1. PtSeTe [No. 164], neutral Pt vacancy (next to 6 Te), 36-atom supercell, referenced to the pure elements: N12 (remark: doubtful: it includes the strain energy of another functional's geometry) E_f 2.28 eV
2. Sr3Rh7Cu2 [C2/m], neutral Cu vacancy, 36-atom cell, from the pure elements: GGA-PBEsol E_f 1.32 eV
3. VPd14Al [No. 123], neutral vanadium antisite on the Pd site (site 4 of 5), 32-atom supercell, referenced to the pure elements: r²SCAN E_f -0.99 eV
4. Si6C5Ge [No. 21], neutral Si vacancy (3-fold site), 48-atom supercell, referenced to the pure elements: MS1 (remark: doubtful: it includes the strain energy of another functional's geometry) E_f 1.22 eV
5. V3Mo5N8 [P-3m1], neutral Mo vacancy (site 2 of 3), 32-atom cell, from the pure elements: GGA-PBEsol E_f 1.40 eV
6. La8RhGe5 [No. 82], neutral Rh antisite on the La site (9-fold site), 28-atom supercell, referenced to the pure elements: BLYP (remark: doubtful: it includes the strain energy of another functional's geometry) E_f 1.02 eV
7. Mg3In2SnO8 [No. 8], neutral interstitial Li, 28-atom supercell, referenced to the pure elements: GGA-PBEsol E_f -0.27 eV
8. Y5Sb3 [No. 193], neutral Sb vacancy, in the antimony-rich limit, using a cell of 32 atoms: PET-OMAD-S (machine-learned potential) E_f 3.89 eV